Q: What does r2SCAN+rVV10 give for a surface Co atom (bonded to 9 Co, and to S of the adsorbate; 0.1 Å above the adsorbate-free surface's top heavy atom; one of 2 alike) beside the adsorbed product of the step EtSH → SEt* + H* (EtSH dissociates at a bond to H) on bare Co(0001) (coverage 1.19 per nm²) (remark: the product may have lower forms)?
A: The shortest bond length Co-Co is 2.40 Å, the longest bond length Co-Co is 2.62 Å and the bond length Co-S (to the adsorbate) is 2.22 Å.